| formula | space group | system | functional | remark | result |
|---|---|---|---|---|---|
| Mn5Si3-type Nb5Si3 | - | Na at the Nb position (8-fold site), 1 in 20 | HSE | - | density of states within about 0.4 eV of the Fermi level 0.484 states/eV per atom |
| In2Al2N3Sb | Pm | O substituting for N (site 3 of 6), 1 in 12 | r²SCAN | - | density of states within about 0.4 eV of the Fermi level 0.114 states/eV per atom |
| Ta2Si | I4/mcm | Pd at the Si position, 1 in 8 | HSE12 | - | density of states within about 0.4 eV of the Fermi level 0.390 states/eV per atom |
| Ca2Mg3Ir | P63/mmc | - | r²SCAN | - | density of states within about 0.4 eV of the Fermi level 0.562 states/eV per atom |
| HfZr4TiN6 | P4mm | - | GGA-PBEsol | - | density of states within about 0.4 eV of the Fermi level 0.354 states/eV per atom |
| MgRuO4 | P2/c | - | HSE03 | - | density of states within about 0.4 eV of the Fermi level 0.408 states/eV per atom |
| Ta16V2N9 | C2/m | close pair | BEEF-vdW | - | density of states within about 0.4 eV of the Fermi level 0.427 states/eV per atom |
| CaPt3P | Pm | neutral antisite Pt on the Ca sublattice, 30-atom cell | r²SCAN+SOC | - | density of states within about 0.4 eV of the Fermi level 0.384 states/eV per atom |
| Ti4MoRu3 | P4/mmm | neutral antisite Ru on the Ti sublattice (next to 4 Mo and 4 Ru), 32-atom cell | HSE | - | density of states within about 0.4 eV of the Fermi level 0.355 states/eV per atom |
| Sr2Zn3Al4Si | P-4m2 | neutral Zn interstitial, 30-atom cell | HSE | - | density of states within about 0.4 eV of the Fermi level 0.255 states/eV per atom |
| Hf5S3Se5Te2 | P3m1 | I at the Se position (site 2 of 5), 1 in 15 | TM | - | density of states within about 0.4 eV of the Fermi level 0.240 states/eV per atom |
| Sc4AgCu2Zn | R-3m | - | BEEF-vdW | - | density of states within about 0.4 eV of the Fermi level 0.961 states/eV per atom |
| Ta2Nb4C3 | Cm | - | r²SCAN+SOC | - | density of states within about 0.4 eV of the Fermi level 0.344 states/eV per atom |
| Sr5InGe2 | Fmmm | neutral vacant In site, 32-atom cell | r²SCAN | - | density of states within about 0.4 eV of the Fermi level 0.627 states/eV per atom |
| Pt3B | P2221 | - | vdW-DF2 | - | density of states within about 0.4 eV of the Fermi level 0.466 states/eV per atom |
| HfMoCN | P31m | W at the Mo position (3-fold site), 1 in 9 | BEEF-vdW | - | density of states within about 0.4 eV of the Fermi level 0.426 states/eV per atom |
| Y3Ru3Ga8 | C2/m | neutral Ga-on-Ru antisite (6-fold site), 28-atom cell | r²SCAN+SOC | - | density of states within about 0.4 eV of the Fermi level 0.465 states/eV per atom |
| YCu6O8Cl | Fm-3m | - | r²SCAN | - | density of states within about 0.4 eV of the Fermi level 0.455 states/eV per atom |
| Sc2ZrN3 | P-3m1 | Mo at the Zr position, 1 in 4 | HSE | - | density of states within about 0.4 eV of the Fermi level 0.157 states/eV per atom |
| Ti5In3 | Cmmm | Sn at the In position (next to 4 In and 8 Ti), 1 in 12 | HSE12s | - | density of states within about 0.4 eV of the Fermi level 0.761 states/eV per atom |
| Fe2MnSnN | P4/mmm | Ga substituting for Sn, 12.5% Ga | r²SCAN | doubtful | density of states within about 0.4 eV of the Fermi level 0.652 states/eV per atom; spin polarisation near the Fermi level -49.75 % |
| Li2NbOsO6 | R-3 | Ta at the Os position, 1 in 4 | vdW-DF-C09 | not the ground state | density of states within about 0.4 eV of the Fermi level 0.327 states/eV per atom; spin polarisation near the Fermi level 16.00 %; net spin moment of the cell 5.288 μB; largest spin moment on one atom 1.044 μB |
| Ca3TlN | Pm-3m | Cd substituting for Ca, 1 in 24 | BEEF-vdW | doubtful | density of states within about 0.4 eV of the Fermi level 0.650 states/eV per atom |
| CoTeS2 | R-3m | P at the S position, 25% P | r²SCAN | - | density of states within about 0.4 eV of the Fermi level 0.523 states/eV per atom |
| TiAu2Sn | P4/mmm | neutral antisite Ti on the Sn sublattice, 32-atom cell | OFR2 | - | density of states within about 0.4 eV of the Fermi level 0.781 states/eV per atom |
| B2 RhIn | - | - | HSE | - | density of states within about 0.4 eV of the Fermi level 0.396 states/eV per atom |
| Sc4As3Se | Cmmm | neutral vacant As site (site 1 of 2), 32-atom cell | GGA-PBEsol | - | density of states within about 0.4 eV of the Fermi level 0.327 states/eV per atom |
| SrPdCuAsSb | Cmme | Ge at the As position, 1 in 6 | r²SCAN | - | density of states within about 0.4 eV of the Fermi level 0.391 states/eV per atom |
| ScZnSn | Pnma | neutral Zn vacancy, 24-atom cell | LDA | - | density of states within about 0.4 eV of the Fermi level 0.545 states/eV per atom |
| MnFePd2Ni4 | P4/mmm | under +0.5% of biaxial strain in the (001) plane | GGA-PBEsol | - | density of states within about 0.4 eV of the Fermi level 0.811 states/eV per atom; largest spin moment on one atom 3.477 μB |
| La2Rh3Ge | R-3m | In at the Ge position, 1 in 4 | N12 | - | density of states within about 0.4 eV of the Fermi level 0.545 states/eV per atom |
| WTiMo2S8 | P3m1 | Nb at the Mo position (site 1 of 2), 1 in 6 | GFN1-xTB (tight binding) | doubtful: it relaxed to a cell whose proportions differ from the given one's by over 8% | density of states within about 0.4 eV of the Fermi level 0.396 states/eV per atom |